Calculated properties

crystal	case	theory	remark	d(Mo–Ge) of the new bond in the product [Å]
hydrogen-passivated Si0.5Ge0.5(100)-(2×1) surface with a single H on every dimer atom	reaction Ge-H* + MoCl5 → Ge-MoCl4* + HCl, A = 1.22 nm² per cell	r2SCAN+rVV10	one random arrangement of the alloy	2.57